First-principles data

Mn<sub>Co</sub> in CuNiCoSi (F-43m, #216) (1/8 substitution) was studied in r2SCAN (remark: doubtful), where its total magnetic moment per cell equals 12.17 μB and its largest local spin magnetic moment μ<sub>spin</sub> equals 3.433 μB.
A (110) film of Sn3AsTe2 (about 12 Å thick (on the ordered crystal's own axes), with Ti for the outermost Sn) was studied in HSE06, where its magnetic moment equals 0.2 μB/atom.